Simulation summary

HSE predicts that LuBiO3 [R3c] has a smallest HSE06 direct gap between the first and second conduction bands near the band edge (up to 5 eV) of 0.27 eV.

r²SCAN gives ZrNbCu [P4/nmm] a formation energy per atom of -0.08 eV atom⁻¹.

r²SCAN predicts that SrSn3O4 [P-62c] has a magnetic moment of 0.00 μ_B/atom.

r²SCAN gives PrVO4 [I41/amd] a mean linear thermal expansion coefficient at room temperature within the full quasi-harmonic approximation (r2SCAN) of 3.4 ppm/K and an absolute ratio of negative- to positive-Grüneisen mode contributions to thermal expansion at room temperature, calculated with r²SCAN of 29 %.

derived from Berry phases for the Born charges (r²SCAN+U) gives Ca2VO3 [P-3m1] a largest principal component of the Born dynamical charge on vanadium of 1.92 e.

PBEsol, with HSE06's band energies predicts that defect chalcopyrite cadmium gallium telluride (remark: not converged) has an electron momentum scattering time of 92 fs, an electron mobility μ_e along the most favorable axis, from full electron–phonon matrix elements of 1100 cm2/V·s, a basal-plane electron mobility (tetragonal, trigonal or hexagonal crystal) of 1100 cm2/V·s, an n-type weighted mobility of 63 cm2/V·s and a μ_e ∥ c in a uniaxial crystal of 710 cm2/V·s.

r²SCAN gives Ca2LaN2 [R-3m] a density ρ of 3.68 g/cm3, an energy relative to competing phases of 22 meV/atom, an E_coh of 4.66 eV atom⁻¹ and a D(E_F) of 0.16 per eV per atom.

r²SCAN+rVV10 gives a (210)-oriented B2 ZrZn surface a work function Φ of 3.98 eV.